Calculated properties

When monoclinic VNb5(100) surface (C2/m, #12) (4.8 Å film) is calculated with HSE06 (remark: doubtful: it includes the strain energy of another functional's geometry), the surface energy is 2.20 J/m^2.
When an arsenic-on-aluminum substitution (site 3 of 3) in orthorhombic Al6Fe (Cmcm, #63) (1 in 24) is calculated with r²SCAN, the a-axis length is 7.407 Å, the cell length b is 6.376 Å, the unit-cell edge length c is 8.747 Å, the doped-site bond distance d_avg, averaged over the 11 nearest neighbours is 2.817 Å and the per-atom volume change ΔV/V_0 is 0.597 %.
We ran HSE06 on tetragonal Li2KF3 (I4/mmm, #139) and found that its V/N is 11.6 A^3/atom.
When a neutral selenium vacancy defect (6-fold site) in trigonal Sb2Se (P-3m1, #164) (36-atom cell, Se-rich) is calculated with HSE06+D3(BJ) (remark: doubtful: it includes the strain energy of another functional's geometry), the formation energy is 2.29 eV.
When the (110) surface of CsAuC2 (P4/mmm) (10.0 Å film) is calculated with HSE06, the surface energy is 0.12 J/m^2.
When a zirconium-on-bismuth substitution (site 1 of 2) in trigonal InBi2Sb3Te9 (P3m1, #156) (1 in 6) is calculated with r2SCAN+rVV10, the ΔE_sub is -1.53 eV.
When orthorhombic CuNb2Si2 (Immm, #71) is calculated with r2SCAN+SOC, the DOS near E_F (about ±0.2 eV) is 0.427 states/eV per atom.
When the (11-20) surface of PdTe (R3m) (16.6 Å film) is calculated with r2SCAN+rVV10, the DOS near E_F (about ±0.2 eV) is 0.354 states/eV per atom.